DFT results

- O vacancy close to the interface between SiO$_2$ and 4H-SiC(11$\bar{2}$0), d = 0.6 Å from interface 2 into a-SiO$_2$, first shell 1 C / 1 Si: HSE (remark: one site in one model; this method missed its lab check) transition level above valence band of 4H-SiC (+1/0) 1.10 eV, transition level below conduction band of 4H-SiC (+1/0) 2.04 eV, transition level above valence band of amorphous SiO2 (+1/0) 3.21 eV, transition level below conduction band of amorphous SiO2 (+1/0) 4.26 eV